PET-OMat-S (machine-learned potential) run on IrPd5 (C2/m, no. 12) finished: formation enthalpy = 0.06 eV per atom